First-principles data

Within PET-OMat-S (machine-learned potential), Hf2Zr2Ta3NbSn4 in C2 is found to have an isotropic shear modulus μ (Hill approximation) of 40.31 GPa, a Young's modulus E in the Hill approximation of 109.5 GPa, a largest normal-mode wavenumber at the simulation cell's Brillouin-zone center of 228.3 cm^-1, a Hill-averaged Poisson ratio of 0.358, a v_L (polycrystal) of 4.117 km s⁻¹ and an aggregate shear-wave velocity V_S of 1.936 km s⁻¹.

Within DFT (PBEsol), tetragonal AgCuAlInTe4 in I-4, #82 is found to have an isotropic shear modulus μ (Hill approximation) of 18.97 GPa, a Young's modulus E in the Hill approximation of 50.61 GPa, a mixing enthalpy with respect to I-42m AgCuAl2Te4 and I-42m AgCuIn2Te4 of -2.233 meV/atom, a Hill-averaged Poisson ratio of 0.334, a v_L (polycrystal) of 3.641 km s⁻¹ and an aggregate shear-wave velocity V_S of 1.816 km s⁻¹.

Within PET-OMAD-S (machine-learned potential), orthorhombic ordered Mg0.5Hg0.5Te in Pmn21, #31 is found to have an isotropic shear modulus μ (Hill approximation) of 8.68 GPa, a Young's modulus E in the Hill approximation of 24.13 GPa, a Hill-averaged Poisson ratio of 0.391, a v_L (polycrystal) of 2.868 km s⁻¹, an aggregate shear-wave velocity V_S of 1.216 km s⁻¹ and an elastic Debye temperature θ_D of 126.4 K.

monoclinic Ca2MgRh2 intermetallic in C2/m, #12 was studied in MACE-MPA-0 (machine-learned potential), where its isotropic shear modulus μ (Hill approximation) equals 27.37 GPa, its Young's modulus E in the Hill approximation equals 71.12 GPa, its Hill-averaged Poisson ratio equals 0.299, its v_L (polycrystal) equals 4.519 km s⁻¹, its aggregate shear-wave velocity V_S equals 2.418 km s⁻¹ and its elastic Debye temperature θ_D equals 286.9 K.

tetragonal iridium palladium silicide (Ir2PdSi2) in P4/mbm, #127 was studied in SevenNet-0 (machine-learned potential), where its isotropic shear modulus μ (Hill approximation) equals 32.95 GPa, its Young's modulus E in the Hill approximation equals 94.64 GPa, its elastic stiffness coefficient c11 equals 288.9 GPa, its elastic stiffness coefficient c12 equals 263.1 GPa, its elastic stiffness coefficient c13 equals 196.5 GPa and its elastic stiffness coefficient c33 equals 326.4 GPa.

Within DFT (PBEsol), hexagonal strontium platinum gallium germanide (Sr3PtGa3Ge2) in P-62m, #189 is found to have an isotropic shear modulus μ (Hill approximation) of 33.68 GPa, a Young's modulus E in the Hill approximation of 84.86 GPa, an elastic stiffness coefficient c11 of 82.86 GPa, an elastic stiffness coefficient c12 of 40.49 GPa, an elastic stiffness coefficient c13 of 41.74 GPa and an elastic stiffness coefficient c33 of 125.2 GPa.

tetragonal Pt2AgGa2 intermetallic in P4/mbm, #127 was studied in PET-MAD-S 1.6 (machine-learned potential), where its isotropic shear modulus μ (Hill approximation) equals 39.50 GPa, its Young's modulus E in the Hill approximation equals 108.3 GPa, its elastic stiffness coefficient c11 equals 185.3 GPa, its elastic stiffness coefficient c12 equals 123.0 GPa, its elastic stiffness coefficient c13 equals 99.09 GPa and its elastic stiffness coefficient c33 equals 254.0 GPa.

Within MACE-MPA-0 (machine-learned potential), rhombohedral Zn3Ga5 intermetallic in R-3m, #166 is found to have an isotropic shear modulus μ (Hill approximation) of 8.01 GPa, a Young's modulus E in the Hill approximation of 22.84 GPa, an elastic stiffness coefficient c11 of 55.28 GPa, an elastic stiffness coefficient c12 of 45.01 GPa, an elastic stiffness coefficient c13 of 50.61 GPa and an elastic stiffness coefficient c33 of 69.38 GPa.